With PBEsol ΔSCF on r2SCAN geometries, we obtain for a Ru atom (bonded to 1 O at 1.93 Å and 9 Ru at 2.55 to 2.75 Å; bonded to the added O; 4.1 Å into the electrode from the electrode's other outer plane) at interstitial O (3.5 Å into the electrode from the electrode's outer plane) in a stack of sandwich of non-crystalline SiO₂ between ruthenium (0001) slabs enriched in oxygen by 1.1 atoms per nm² (remark: atoms' shifts narrowly missed their lab check; one small model of the interface) a Ru 3d chemical shift with respect to RuO₄ vapour (solid's binding energy from the Fermi level, vapour's from the vacuum level) of -14.38 eV, a Ru 3d core-level shift relative to the mean binding energy inside the defect-free electrode of 0.21 eV, an initial-state component of the Ru 3d binding-energy shift, referenced to the average peak position inside the electrode in the defect-free structure of 0.22 eV and a final-state shift ΔE_final(Ru 3d) from the defect-free electrode-interior average of -0.01 eV.